compound & space group & system & functional & remark & result \\
\hline
tetragonal AlTiBi$_{2}$O$_{6}$ & I4/m, #87 & P = 6 GPa & LDA & doubtful & average DOS within approximately ±0.2 eV of the Fermi level 0.327 states/eV per atom \\
ZrMoN2 & P-3m1 & +3% biaxial strain in the (11-20) plane, other dimensions held & r2SCAN+D3(BJ) & - & average DOS within approximately ±0.2 eV of the Fermi level 0.309 states/eV per atom; E$_{strain}$ 44.32 meV per atom; mean in-plane normal stress in the tension-positive convention 20.20 GPa \\
CdFeO2 & P4/mmm & - & PBEsol & - & average DOS within approximately ±0.2 eV of the Fermi level 0.828 states/eV per atom; average v$_{F}$ 1.506 10⁵ m/s; spin polarisation near the Fermi level -98.20 %; G$_{Hill}$ 42.33 GPa; modulus of elasticity (Hill average) 116.9 GPa; single-crystal elastic constant C11 229.6 GPa \\
monoclinic PdPt$_{3}$GeSi$_{3}$ & Pm, #6 & - & AM05 & - & average DOS within approximately ±0.2 eV of the Fermi level 0.251 states/eV per atom \\
hcp Y & - & ε_[11-20] = -1.5%, uniaxial & r2SCAN+rVV10 & - & average DOS within approximately ±0.2 eV of the Fermi level 1.869 states/eV per atom; average v$_{F}$ 2.774 10⁵ m/s; E$_{strain}$ 1.632 meV per atom; uniaxial stress (tension positive) -1.025 GPa \\
trigonal WTaTi$_{2}$N$_{4}$ & P3m1, #156 & +3% (0001) biaxial strain, out-of-plane dimension fixed & PBE & - & average DOS within approximately ±0.2 eV of the Fermi level 0.443 states/eV per atom \\
WMo & R-3m & at 6 GPa & r2SCAN+SOC & doubtful: the k-mesh, or the interpolation on it, may be too coarse & average DOS within approximately ±0.2 eV of the Fermi level 0.694 states/eV per atom; average v$_{F}$ 6.788 10⁵ m/s \\
MgScLuGe2 & Cmmm & - & PBE & - & average DOS within approximately ±0.2 eV of the Fermi level 0.293 states/eV per atom \\
cubic FeHfLaKO$_{6}$ & F-43m, #216 & - & PBEsol & - & average DOS within approximately ±0.2 eV of the Fermi level 0.340 states/eV per atom; spin polarisation near the Fermi level -100 %; maximum local spin moment 1.637 μ_B \\
HfNb3N4 & P-6m2 & -2.25% biaxial strain in the (10-10) plane, other dimensions held & PBEsol & - & average DOS within approximately ±0.2 eV of the Fermi level 0.182 states/eV per atom; mean in-plane normal stress in the tension-positive convention -20.11 GPa \\
orthorhombic NbVO$_{4}$ & Cmmm, #65 & +3% (010) biaxial strain & PBE+rVV10L & - & average DOS within approximately ±0.2 eV of the Fermi level 0.581 states/eV per atom; spin polarisation near the Fermi level 86.56 %; maximum local spin moment 1.581 μ_B \\
InGa3N3As & P3m1 & - & LDA & doubtful: the k-mesh, or the interpolation on it, may be too coarse & average DOS within approximately ±0.2 eV of the Fermi level 0.115 states/eV per atom \\